Task: estimate the r2SCAN meta-GGA result for a neutral O vacancy in YCu7O12 (space group Im-3) (40-atom cell).
Answer: mean outward shift of the defect site's first shell of neighbours 0.009 Å and largest shift of a host atom 0.219 Å

Task: estimate the r2SCAN meta-GGA result for neutral antisite niobium on the aluminum sublattice in tetragonal NbMo11Al4 (space group I-42m) (supercell size: 32 atoms).
Answer: mean outward shift of the defect site's first shell of neighbours 0.029 Å and largest shift of a host atom 0.039 Å

Task: estimate the r2SCAN meta-GGA result for a neutral nitrogen vacancy (site 2 of 4) in trigonal In3N2P (space group P3m1) (supercell size: 36 atoms).
Answer: mean outward shift of the defect site's first shell of neighbours -0.076 Å and largest shift of a host atom 0.580 Å

Q: What does r2SCAN meta-GGA give for a neutral hydrogen vacancy in γ-VH2 (supercell size: 24 atoms)?
A: The mean outward shift of the defect site's first shell of neighbours is -0.021 Å and the largest shift of a host atom is 0.027 Å.

Q: What does r2SCAN meta-GGA give for a neutral Te vacancy in Sc2TeS (space group R3m) (28-atom cell)?
A: The mean outward shift of the defect site's first shell of neighbours is 0.004 Å and the largest shift of a host atom is 0.138 Å.

Q: What does r2SCAN meta-GGA give for a neutral In-on-Al antisite (site 2 of 4) in InGaAl4As6 (space group Pm) (24-atom cell)?
A: The mean outward shift of the defect site's first shell of neighbours is 0.122 Å and the largest shift of a host atom is 0.146 Å.

Q: What does r2SCAN meta-GGA give for a neutral F vacancy in K4H3F (space group I4/mmm) (32-atom cell)?
A: The mean outward shift of the defect site's first shell of neighbours is 0.133 Å and the largest shift of a host atom is 0.162 Å.

Task: estimate the r2SCAN meta-GGA result for a neutral Ca vacancy in CaLaGaSi (space group Amm2) (28-atom cell).
Answer: mean outward shift of the defect site's first shell of neighbours 0.071 Å and largest shift of a host atom 0.195 Å